First-principles data

According to r²SCAN, interstitial hydrogen diffusion in NbN [P-6m2] (remark: not checked against measurements) has a classical migration barrier in the [001] direction (no zero-point correction) of 1.44 eV and a ZPE-corrected diffusion barrier along [001] of 1.35 eV.

At the r2SCAN with semicore states level, an O atom (bonded to 1 Ga and 3 Zn at 1.82 to 2.10 Å) in amorphous In-Ga-Zn-O (In:Ga:Zn = 5:1:6) (defect-free quenched configuration #4) (remark: such values missed their lab check; a learned potential made the glass) shows a nuclear quadrupole coupling constant C_Q of ¹⁷O of 4.06 MHz.

According to ωB97X-D3(BJ), the gas-phase ligand-exchange TS for MoOCl3 + BH3 → MoH(O)Cl2 + BH2Cl (doublet path, step 2 of 2) has an imaginary frequency magnitude of 95 cm⁻¹, a Mo···B separation in the additional bonding contact between the reactants of 2.30 Å, a Mayer bond index of the additional Mo–B bond joining the two reactants of 0.47, a Mo···H separation in the additional bonding contact between the reactants of 1.94 Å, a Mayer bond index of the additional Mo–H bond joining the two reactants of 0.31 and an overall charge on the first reactant's atoms by Hirshfeld (stockholder) partitioning of 0.09 e.

According to transition-state theory on r2SCAN+rVV10, the reaction Zr(NMe2)4 → C8H23N4Zr* + H* (by C-H scission; Zr(NMe2)4 = tetrakis(dimethylamido)zirconium) at a full inhibitor layer of acetylacetone (enol) (bound by Hacac → C5H7O2* + ½ H2; 2.7 per nm²) on bare W(110) (1.48 nm² cell, gas at 10 Pa) (remark: not checked against measurements; a product has no bond to the surface, and might desorb; an unconfirmed saddle; with estimated vibrations) has a log10(k_−1/s⁻¹) for the reverse step at 250 °C of 4.1.

According to PBEsol, Pca2₁ Hf0.5Zr0.5O2 with 6.25% B on cation sites, compensated by vacancies on 1.56% of O sites (0 GPa, one Hf15Zr15B2O63 quasirandom supercell, spatially uniform +P to −P switching, cross-plane oxygen motion through Pbcm) (remark: the same calculation in r2SCAN+rVV10 missed its lab check; real films switch at far lower fields) has an intrinsic coercive field from the maximum slope of the switching path, forward of 30.5 MV/cm and a theoretical intrinsic coercivity from the steepest slope of the polarization-reversal path, backward of 51.5 MV/cm.

According to r²SCAN, an O atom (bonded to 1 In and 2 Ga; 3.69 Å from the defect) at interstitial H (charge -1; as a hydroxyl; nearest metals Ga at 2.5 Å, Ga at 2.5 Å, Zn at 2.6 Å, Zn at 3.0 Å and In at 3.3 Å) in non-crystalline InGaZnO4 (remark: not checked against measurements; a learned potential made the glass; it may ionize in a larger cell; metals trap two of the electrons, and in HSE06 such forms are almost never as stable as charge +1; includes a lasting rearrangement of the glass; without the cell's charged background, about 0.2 eV higher per unit of positive charge; with the core hole its sign may differ) has an initial-state chemical shift of the O 1s binding energy from its mean in the defect-free film of -0.35 eV and an O 1s binding energy shift in the initial-state approximation, relative to the same atom without the defect of -0.03 eV.

At the ωB97M-V//ωB97X-D3(BJ) level, gaseous Si(nPr)(OMe)2 (name: dimethoxo(propyl)silicon) shows a Si 3p AO contribution to the excess-electron MO (optimized anion) of 49 %, a Si 3s AO contribution to the excess-electron MO (optimized anion) of 23 %, a C 2p AO contribution to the excess-electron MO (optimized anion) of 11 %, an O 2p AO contribution to the excess-electron MO (optimized anion) of 8 % and an rms radius of the added electron's orbital at the anion equilibrium geometry of 1.9 Å.

At the LAK ΔSCF on r2SCAN geometries level, the nearest metal to an H on metal at an O vacancy holding one H (charge +1) in indium gallium oxide (amorphous, 1 In per 1 Ga) (remark: not checked against measurements; a learned potential made the glass; some sites include a lasting rearrangement of the glass) shows a Ga 2p XPS BE shift variability between sites where the probed atom is Ga (1 SD, n = 8) of 0.18 eV and an In 3d XPS BE shift variability between sites where the probed atom is In (1 SD, n = 4) of 0.20 eV.

According to r2SCAN ΔSCF on HSE06 geometries, a Ga atom (bonded to 1 H at 1.58 Å, 1 O at 1.93 Å and 2 As at 2.41 to 2.44 Å; 0.8 Å into the GaAs from the interface) in a stack of Al2O3 on Ga-terminated GaAs(001) (remark: atoms' shifts narrowly missed their lab check; one small model of the interface) has a Ga 2p chemical shift from the average binding energy in the bulk-like region of the GaAs of -0.08 eV.

According to ωB97M-V//ωB97X-D3(BJ), gas-phase elimination of atomic oxygen from IrO2Br⁺ yielding IrOBr⁺ (remark: not checked against measurements) has a reaction energy for dissociation at 0 K of 4.26 eV.

According to HSE06, carbon incorporated on the nitrogen sublattice in wurtzite AlN [P63mc] (total magnetic moment 0 μB for q = +5 and 1 μB for q = +4, metastable configuration at q = +4) (remark: it has rearranged away from the named sites; an unsure charge correction; such values missed their lab check) has an energy released on relaxing charge state +5 from the equilibrium geometry of charge state +4 to its own of 1.02 eV, a S (q = +5, from the q = +4 geometry) of 25, an effective vibrational quantum ħΩ at charge +5 along the generalized coordinate Q between charge states +5 and +4 of 35 meV, an energy released on relaxing charge state +4 from the equilibrium geometry of charge state +5 to its own of 1.11 eV, a S (q = +4, from the q = +5 geometry) of 23 and an effective vibrational quantum ħΩ at charge +4 along the generalized coordinate Q between charge states +5 and +4 of 43 meV.

According to BEEF-vdW on rev-vdW-DF2 geometries, an ordered monolayer of the thiol C18H38S (R-SH → RS* + H*, R = octadecyl, H* on a surface anion) on bare rutile SnO2(110) (4.66 × 10¹⁴ molecules/cm², 2 per cell) (remark: this kind of calculation missed its lab check; sensitive to the slab's thickness; such changes were mostly too negative; the slab's gap closes, so charge may pass between its sides) has a work function shift ΔΦ on coating (vacuum-level step, excluding band bending) of -2.30 eV.

At the r2SCAN+rVV10 level, the reaction O-Hf(NEtMe)3* → O-HfH(NEtMe)2* + MeN=CHMe (β-hydride elimination; following O-H* + Hf(NEtMe)4 → O-Hf(NEtMe)3* + HNEtMe; the grafted Hf is bonded to two O of the surface) on m-HfO2(-111) surface with mixed hydroxylation, 2.3 bridging and 2.3 terminal OH per nm² (lateral cell area of 1.31 nm²) shows a TS distance between the Hf and H atoms that become bonded of 1.97 Å, a d(C–H) at the TS (bond cleaved) of 2.27 Å, a d(Hf–N) at the TS (bond cleaved) of 2.40 Å and a minimum possible magnitude of the imaginary frequency at the saddle point of 247 cm⁻¹.

According to rev-vdW-DF2, the reaction SiH2OH* → SiH2* + OH* on Si-terminated tetragonal MoSi2(112) (remark: not checked against measurements) has a reaction energy E_rxn, non-interacting separate adsorbates of -0.33 eV.

At the HSE06 on r2SCAN geometries level, an O atom (bonded to 4 Zn; 3.52 Å from the defect) at an O vacancy holding one H (charge +1; as H on metal; the missing O was bonded to 1 In and 3 Zn; nearest metals Zn at 1.9 Å, Zn at 2.0 Å, In at 2.4 Å, Zn at 2.8 Å and Zn at 3.1 Å) in indium zinc oxide (amorphous, 1 In per 5 Zn) (remark: such values missed their lab check; a learned potential made the glass) shows a nuclear quadrupole coupling constant C_Q of ¹⁷O of -2.85 MHz.

At the harmonic transition-state theory on r2SCAN+rVV10//rev-vdW-DF2 level, the reaction Al(CH3)3* → Al(CH3)2* + CH3* on Al-terminated θ-CuAl2(001) precovered with 2.2 dmap per nm² (1.83 nm² cell, dmap: 1-dimethylamino-2-propoxide) (remark: the same calculation in rev-vdW-DF2 missed its lab check on clean surfaces' barriers; the surface itself rearranges; the layer rearranges into a higher form than its reference, and a lower one may exist; getting through the layer probably has a higher barrier; may be too fast, as any rise to the separated fragments isn't counted) shows a log10 of the forward rate constant in s⁻¹ at 200 °C of 3.0, a log10 of the forward rate constant in s⁻¹ at 300 °C of 4.6, a log10 of the forward rate constant in s⁻¹ at 400 °C of 5.8 and a log10 γ (reaction probability per gas-phase collision with the surface, no blocking by the layer, 300 °C) of -2.9.

According to RPBE, Co in the symmetric tilt Σ3(111)/[1-10] GB of fcc Rh (0.75 nm² per solute atom) (remark: only its sign in r2SCAN was checked against measurements) has a Rice-Wang change in cleavage work per impurity atom (negative when embrittling), impurity at its minimum-energy site on either cleaved surface of -0.12 eV.

At the r2SCAN-D4//ωB97X-D3(BJ) level, the gas-phase reaction HfCl4 + Si(NH2)(OSiH3)3 → Hf(NH2)Cl3 + SiCl(OSiH3)3 (second reactant: a molecular model of an amino group on oxide; surface modeled: silicon oxynitride) (remark: not checked against measurements; the pair has a much lower bound form, so the molecule may stay on the site instead) shows an enthalpy of reaction at 298 K of 46.8 kJ mol⁻¹.

At the B3LYP-D4/C-PCM level, the third transition state in the aqueous cleavage of the Si-O bond of Si(OH)2F-OSiH3 (a cluster model of SiO2) by water (helped by H3PO4) (3 further explicit waters, etchant at 1 mol/L, associative path; at this point: H transfer) shows a Si–O_LG distance (LG: leaving group) of 1.840 Å and an imaginary frequency magnitude of 594 cm⁻¹.

At the RPBE//rev-vdW-DF2 level, the decomposition of adsorbed SiH2Cl2 to adsorbed SiHCl2 and adsorbed H on silicon-terminated CoSi2(111) with 16.1 preadsorbed silicon atoms per square nanometer (lateral cell area: 1.12 nm²) (remark: the reactant is unbound in this method, so this means little) shows an activation energy from the adsorbed reactant of 0.75 eV.

At the ωB97M-V without VV10//ωB97X-D3(BJ) level, gaseous AlH(vinyl) (name: hydrido(vinyl)aluminium) shows a magnitude of the dipole moment of 0.70 D.

At the HSE06 + Boltzmann transport with a constant mean free path level, Ru2Al3 [I4/mmm] (DFT-r2SCAN optimised crystal structure) (remark: the same calculation in r2SCAN missed its lab check; so anisotropic that a polycrystal's value can lie far from the mean) shows a normal Hall coefficient at 295 K (low field along a, negative for n-type conduction) of 2.79 ×10⁻¹⁰ m³/C, an ordinary weak-field Hall coefficient at 295 K with the field along the c axis (negative for electron-like carriers) of 3.90 ×10⁻¹⁰ m³/C and a directional mean of the ordinary Hall coefficient for ω_cτ ≪ 1 at 295 K (R_H < 0 for electrons) of 3.16 ×10⁻¹⁰ m³/C.

According to r2SCAN+rVV10 with HSE06 band edges, Mo on Ge's site in cristobalite-like GeSe2 [I-42d] (remark: such peaks were too low in GaN) has a luminescence peak if a centre of charge +1 captures an electron radiatively of 1.23 eV.

At the scalar-relativistic MP2 level, a two-atom system of uncharged N and Sc in free space (lowest-energy state found, separate α and β spatial orbitals) (remark: less sure, as one determinant describes the pair poorly; unlike r2SCAN's) shows a N↑ − N↓ at 0.9 Å separation of 2.

According to r2SCAN+rVV10, 3-hexyne adsorbed on Ru(0001), with a full layer of H in fcc hollows (molecular adsorption, coverage 0.99 nm⁻²) (remark: at best metastable, as a reacted form is lower in r2SCAN+rVV10; a bond of the surface opens) has a surface preparation energy (distortion to the adsorption geometry) of 1.69 eV, a ΔE_def of the adsorbate of 3.46 eV, an adsorbate-surface interaction energy relative to the deformed fragments of -6.58 eV and a change in nonlocal dispersion energy on adsorption of -0.65 eV.

At the scalar-relativistic r2SCAN level, a two-atom system of uncharged Na and Cd in free space (lowest-lying electronic state obtained) shows a HOMO energy at 1.8 Å of -2.87 eV, a HOMO energy at 2 Å of -2.87 eV, a HOMO energy at 2.2 Å of -2.88 eV, a HOMO energy at 2.4 Å of -2.91 eV, a HOMO energy at 2.6 Å of -2.95 eV and a HOMO energy at 2.8 Å of -2.99 eV.

At the ωB97M-V//ωB97X-D3(BJ) level, the gas-phase dissociation CuCp(py)⁺ → Cu(py) + Cp⁺ (py: pyridine) (remark: not checked against measurements; the double hybrid and the other functionals disagree) shows a reaction energy for dissociation at 0 K of 5.14 eV.

At the ωB97X-D3(BJ) level, the gas-phase reaction CH3CH2SH + Si(NH2)(OSiH3)3 → NH3 + Si(OSiH3)3(SCH2CH3) (second reactant: a molecular model of an amino group on oxide; surface modeled: silicon oxynitride) shows a H–N internuclear separation for the new bond in the first-listed product of 1.01 Å, a Mayer's bond order for the new hydrogen-nitrogen bond in the first-listed product of 1.00, a distance between the newly bonded Si and S atoms in the second product of 2.11 Å, a Mayer bond order (MBO) of the newly formed Si–S bond in the second product of 1.16 and a Hirshfeld charge q(Si) at the reaction site of product 2 of 0.52 e.

At the transition-state theory on HSE06-D3(BJ)//r2SCAN+rVV10 level, the reaction Si(OH)(OtBu)3 → C12H27O4Si* + H* (by O-H scission, opening one of the surface's Si-N bonds; Si(OH)(OtBu)3 = tris(tert-butoxy)(hydroxy)silane) on NH2/NH-terminated amorphous Si3N4 (4.3 NH2/nm², 4.3 NH/nm²) (10 Pa gas pressure, 1.16 nm² cell) (remark: r2SCAN+rVV10 missed its lab check on sticking probabilities; a lower path may exist; crowded by its periodic images; its edge-sharing tetrahedra may be unusually reactive; one patch of a glass that a learned potential made; the slab has a lower form) shows an Arrhenius parameter E_a for the rate constant from the adsorbed state at 250 °C of 0.96 eV, a log10 of the first-order rate constant for reaction of the adsorbed species, in s⁻¹, at 250 °C of 3.3, a log10(k_−1/s⁻¹) for the reverse step at 250 °C of 1.2 and a log10(r_fwd / s⁻¹) per site at 250 °C, reverse reaction neglected of 2.2.

At the rev-vdW-DF2//r2SCAN+rVV10 level, the removal of one surface atom as H2O(g) on initially bare amorphous Al2O3 surface at an adsorbed HCl coverage of 7.2 nm⁻² (A = 1.11 nm² per surface cell) (remark: not checked against measurements; a rebuilt layer, which a real surface needn't reach; an upper bound; one patch of a glass that a learned potential made) shows an energy cost of removal at the easiest site found, with any ligands abstracted from the surface of 1.36 eV.

According to DD-PBE0 on r2SCAN geometries, an interstitial Sb atom in OSG (SiCOH) with two methyl groups per three Si atoms (net charge +2, Fermi energy at midgap, cell average over ground-state sites) (remark: not checked against measurements; the glass is a bond-switching model) has a solution energy relative to a free Sb atom of 2.38 eV.

At the rev-vdW-DF2 level, the reaction Ru(C6H6)* → Ru(cyclo[CCHCHCHCHCH])* + H* on Al-terminated RuAl(100) (remark: this method puts whole depositions too far uphill) shows a reaction energy E_rxn, non-interacting separate adsorbates of 1.01 eV.